amorphous HfO2 with 6.7 OH per nm², tris(acetylacetonato)ruthenium adsorbed, 2.39 nm² cell, gas at 10 Pa / transition-state theory on r²SCAN+rVV10 (remark: not checked against measurements; one patch of a glass that a learned potential made) / log10(equilibrium coverage) of the molecularly adsorbed species at 250 °C, as a fraction of sites and with reactions neglected: -2.8